Computed values

| Compound | Space group | Case | Method | Remark | Ionization energy [eV] | experiment |
|---|---|---|---|---|---|---|
| TaVO<sub>5</sub>(010) surface | P2<sub>1</sub>/m | 3.7 Å film | PBE+U | - | 6.59 | - |
| BiSb3Se3Te3 | Pm | sheet, 3 layers | HSE06@PBE | doubtful | 4.47 | - |
| GaGeTe | - | neutral Ge-on-Te antisite in a sheet, 24-atom cell | MS2 | doubtful | 5.04 | - |
| Hf<sub>2</sub>TiS<sub>6</sub> | - | Hf<sub>Ti</sub><sup>×</sup> defect in a sheet, 36-atom cell | GGA-PBEsol | - | 6.12 | - |
| hexagonal GaN(10-10) surface | - | 8.3 Å film | GGA-PBEsol | - | 5.75 | GaN (P63mc): ionisation energy = 7.5 eV (p-type; sum of electron affinity and band gap) |
| GeSiO4 | Cmmm | (010) surface, 9.2 Å film | HSE06@PBE | - | 8.89 | - |
| HfZrS4 | C2/m | sheet, 1 layer | PBE0@PBE | - | 7.25 | - |
| SnGeTe<sub>2</sub>(11-20) surface | R3m | 10.7 Å film | GGA-PBEsol | - | 4.60 | - |
| Zn2SSe | Cm | (010) surface, 7.8 Å film | LDA | - | 6.09 | - |
| InN(110) surface | F-43m | 5.3 Å film | GGA-PBE | - | 5.14 | - |
| GaAlB<sub>2</sub>N<sub>4</sub>(11-20) surface | P3m1 | 5.8 Å film | PBE0@PBE | - | 6.32 | - |
| β-GaSe | - | two-dimensional (2D) nanosheet, 2 layers | PBE+D3(BJ) | - | 5.49 | GaSe (phase not stated): ionisation energy = 5.4 eV |
| LiOH | P4/nmm | two-dimensional (2D) nanosheet, 2 layers | GGA-PBE | - | 4.94 | - |
| Pb<sub>2</sub>SSe(11-20) surface | R-3m | 4.2 Å film | r²SCAN | - | 4.98 | - |
| BeZn<sub>2</sub>S<sub>2</sub>Se(11-20) surface | P3m1 | 3.7 Å film | GGA-PBEsol | - | 6.24 | - |
| ScAlO<sub>3</sub>(11-20) surface | R-3 | 10.0 Å film | GGA-PBE | - | 6.18 | - |